Zr2Ti2N3 in C2/m was studied in r²SCAN, where its net magnetization equals 0.00 Bohr magnetons per atom.
LiMnTe₂ in P3̄m1, No. 164 was studied in r²SCAN, where its net magnetization equals 1.00 Bohr magnetons per atom.
Within r2SCAN+U, Ca₃Mn₂Si₄O₁₄ in C2/c, No. 15 (remark: the magnetic order is undecided) is found to have a net magnetization of 0.35 Bohr magnetons per atom.
Within r²SCAN, BaLa5Ir3 in P-6m2 is found to have a net magnetization of 0.00 Bohr magnetons per atom.